Calculated properties

gaseous NFCl2, name: dichlorofluoroamine by binary-encounter-Bethe (BEB) theory on Hartree-Fock orbitals with an ωB97M-V threshold (remark: not checked against measurements) → total electron-impact ionization cross section at 12 eV 0.0757 Å², total electron-impact ionization cross section at 15 eV 0.652 Å², total electron-impact ionization cross section at 20 eV 2.21 Å², total electron-impact ionization cross section at 30 eV 4.85 Å², total electron-impact ionization cross section at 50 eV 7.37 Å², total electron-impact ionization cross section at 70 eV 8.13 Å²
[Mn(H2O)6]²⁺ + SO4²⁻ = [Mn(SO4)(H2O)5] + H2O (aqueous), ligand, in any protonation state: sulfate by PBE0-D3(BJ)/SMD//B3LYP-D4 with 12 explicit outer waters (remark: the same calculation in ωB97M-V/SMD missed its lab check; the method's mean absolute error on like measurements is 2.2 log units) → log10 of the binding constant at 25 °C 5.0
amorphous In-Zn oxide (In:Zn = 1:3), Zn atom (bonded to 4 O; to 5 O without the defect; 3.30 Å from the defect) at interstitial H (charge -1; as a hydroxyl; nearest metals Zn at 2.4 Å, Zn at 2.5 Å, Zn at 2.6 Å, Zn at 2.6 Å and Zn at 2.7 Å) by HSE06 on r²SCAN geometries (remark: such values missed their lab check; a learned potential made the glass; it may ionize in a larger cell; metals trap two of the electrons, and in HSE06 such forms are almost never as stable as charge +1; the sign means little, as η is near 1) → quadrupole coupling C_Q of ⁶⁷Zn -11.0 MHz
Ru(cymene) adsorbed on Ru(0001), cymene: p-cymene by rev-vdW-DF2 → shortest bond from adsorbate Ru to surface Ru 2.47 Å, longest Ru-C bond length within the adsorbate 2.33 Å, longest C-C bond length within the adsorbate 1.54 Å
polar orthorhombic HfO2 (space group Pca2₁), (111) film at -2% biaxial strain, single domain, axis 1 the long one and 3 along the polarization as counted from fluorite by LDA (remark: not checked against measurements) → elastic constant C44 100 GPa, elastic constant C55 112 GPa, elastic constant C66 155 GPa
amorphous In-Ga-Zn-O (In:Ga:Zn = 2:2:1), Ga atom (bonded to 4 O; 2.32 Å from the defect) at interstitial H (charge +1; as a hydroxyl; nearest metals Ga at 2.3 Å, Ga at 2.5 Å, Ga at 2.6 Å, In at 2.7 Å and In at 3.5 Å) by r2SCAN (remark: such values missed their lab check; a learned potential made the glass; includes a lasting rearrangement of the glass) → quadrupole coupling C_Q of ⁷¹Ga 14.4 MHz, field-gradient asymmetry η 0.54
asymmetric 22.6° grain boundary (13 -11 3)/(7 13 -9) (Σ13) in fcc Rh by r2SCAN → excess volume per area 0.28 Å, shortest Rh-Rh distance 2.39 Å
Co(CH3CH(CH2)NC(CH3)NCH(CH3)CH3)(iPr-amd) adsorbed on Co(0001), iPr-amd: N,N'-diisopropylacetamidinate by RPBE//rev-vdW-DF2 (remark: the same calculation in rev-vdW-DF2 missed its lab check) → formation energy (against Co(s), CH4(g), NH3(g) and H2(g)) 20.35 eV